Calculations on Al6 La1 Mn2 Y1 (No. 225) with WC yield a volume per atom of 18.9 Å³/atom. With DFT-PBEsol, we obtain for a neutral Co-on-Al antisite (11-fold site) in NbCoAl5 (P4/mmm) (28-atom cell, from the pure elements) (remark: doubtful) an E_form of -0.12 eV. Calculations on the neutral iron vacancy (V_Fe) in Cu1 Fe2 In1 Se4 (No. 121) (simulation box of 32 atoms) with SOGGA11 (remark: doubtful: the moment doesn't fit the electron count, so bands are partly filled on this k-mesh) yield a total magnetization of the cell of 4.525 Bohr magnetons and a largest local spin magnetic moment μ_spin of 3.267 Bohr magnetons. Calculations on niobium-site tellurium (Te_Nb) in tetragonal YNbO4 (No. 88) (10% Te-doped) with DFT-r2SCAN yield a total magnetization of the cell of 1 Bohr magnetons and a largest local spin magnetic moment μ_spin of 0.168 Bohr magnetons.